Computed values

Compound, System, Functional, Remark, ¹⁷O NMR quadrupolar coupling parameter C_Q [MHz]
amorphous InGaZnO4, "O atom (bonded to 2 In and 1 Ga; 3.69 Å from the defect) at an O vacancy holding one H (charge -1; as H on metal; the missing O was bonded to 2 In, 1 Ga and 1 Zn; nearest metals In at 1.6 Å, In at 2.0 Å, Zn at 2.2 Å, Ga at 3.3 Å and Ga at 3.4 Å)", HSE06 on r²SCAN geometries, "such values missed their lab check; a learned potential made the glass; metals trap two of the electrons, and in HSE06 such forms are almost never as stable as charge +1; the sign means little, as η is near 1", -3.87